Simulation summary

PdAuCu4Al6 (space group I4/mmm) by DFT-PBEsol (remark: doubtful: the cell and its end members may not have kept one structure) → energy of mixing from PdCu2Al3 and AuCu2Al3 in the P4/mmm structure 3.947 meV/atom